compound, space group, case, functional, remark, result
Li4Ba3Sb4, Immm, "r2SCAN structure, axes a < b < c", LAK + Boltzmann transport with a constant relaxation time, "the same calculation in r2SCAN missed its lab check on Hall coefficients for a constant mean free path; without dispersion, so weakly bound layers or chains may lie too far apart; its Fermi surface is small, so slight doping could change this greatly; it has a gap, or nearly one, in some functional, so may be no metal; a component's sign depends on the scattering that is assumed; so anisotropic that a polycrystal's value can lie far from the mean; numerically unsure, as it hardly conducts in one direction", "ordinary R_H at 295 K (H ∥ a, low-field limit, negative if electron-like) 1850 ×10⁻¹⁰ m³/C; ordinary low-field Hall coefficient R_H for B ∥ b at 295 K (negative for electrons) 2980 ×10⁻¹⁰ m³/C; low-field ordinary Hall coeff. (295 K, B ∥ c, n-type negative) 693 ×10⁻¹⁰ m³/C; ordinary ⟨R_H⟩ (295 K, B → 0, orientation average) 1840 ×10⁻¹⁰ m³/C"
gas-phase DEA channel C₂F₅Br + e⁻ → CF₂Br⁻ + CF₃, -, parent molecule: bromopentafluoroethane, ωB97M-V//ωB97X-D3(BJ), not checked against measurements, thermochemical threshold E_th(0 K) 1.67 eV
Al(Me-amd)(CH3)2 adsorbed on Cu(111), -, "Me-amd: N,N'-dimethylacetamidinate", rev-vdW-DF2, -, change in zero-point energy upon adsorption 0.04 eV; net Bader charge of the adsorbate 0.06 e; adsorption-induced work function shift Δφ for a surface area of 0.9 nm² per adsorbate -1.20 eV; largest harmonic frequency of the adsorbed species 3079 cm⁻¹
coincidence interface of CoAl(110) with Si-terminated 3C-SiC(111), -, "surface cell ratio 8:11, misorientation 12.4°, ε1 = 3.1% and ε2 = -3.3% in SiC", DFT (r2SCAN), not checked against measurements; an idealized interface; the interface was relaxed in a higher electronic state; its electronic or magnetic state is unsure, "work of cleaving inside the CoAl, leaving its interfacial layer attached 3.91 J/m²"
"NH₂/NH-terminated amorphous Si₃N₄ (4.3 NH₂/nm², 4.3 NH/nm²)", -, "reaction N-H* + Hf(MeCp)2Me2 → N-Hf(MeCp)2Me* + CH4 (Hf(MeCp)2Me2 = dimethylbis(methylcyclopentadienyl)hafnium) at a full inhibitor layer of acetic acid (bound by AcOH + NH2* → C2H3O2* + NH3; 4.3 per nm²), 1.16 nm² slab cell, gas phase at 10 Pa", transition-state theory on ωB97M-V//r2SCAN+rVV10, not checked against measurements; a spectator ligand has slipped on or left its metal; its edge-sharing tetrahedra may be unusually reactive; one patch of a glass that a learned potential made; the slab has a lower form; with estimated vibrations, "log10 of the net rate per site in s⁻¹ at 150 °C, ignoring competing reactions -22.0; log10 of the net rate per site in s⁻¹ at 250 °C, ignoring competing reactions -18.4; log10 of the net rate per site in s⁻¹ at 350 °C, ignoring competing reactions -16.0"
InGaZnO₄ with an amorphous structure, -, "In atom (neighbours O at 2.07, 2.13, 2.17, 2.19 and 2.22 Å; nearest metal Zn at 3.06 Å; 4.19 Å from the defect) at an O vacancy (charge +1; the missing O was bonded to 1 In and 3 Zn; nearest metals Zn at 2.0 Å, In at 2.1 Å, Zn at 2.2 Å, Zn at 2.5 Å and Zn at 3.4 Å)", LAK on r2SCAN geometries, a learned potential made the glass; it may ionize in a larger cell; this form is never the stable one in HSE06, s-projected atomic spin population (PAW sphere) 0.003 electrons; α minus β p-electron population in the atom's PAW sphere 0.000 electrons; net spin of d character in the atom's projector augmented-wave sphere 0.000 electrons
bare Mo(110) substrate, -, "ordered monolayer of the thiol C6H6S (R-SH → RS* + ½ H2, R = phenyl)", optB88-vdW on rev-vdW-DF2 geometries, this kind of calculation missed its lab check, SAM packing density with the lowest energy per adsorbate (3.58 vs 4.09 vs 4.77) 3.58 molecules/nm²
"breaking of the Si-Si dimer bond of Si(OH)-Si by OH⁻ in aqueous solution (silicon modeled as a nine-atom Si(100) cage, terminated with H)", -, "3 extra explicit H2O, [etchant] = 1 M, direct route, no adduct", r2SCAN-D4/SMD//B3LYP-D4, this method missed its lab check; a lower path may exist, activation free energy at 25 °C (largest rise from the reactants or any earlier minimum) 66.7 kJ/mol; base-10 logarithm of the per-bond Eyring rate in s⁻¹ at 25 °C and an etchant concentration of 1 mol L⁻¹ 1.1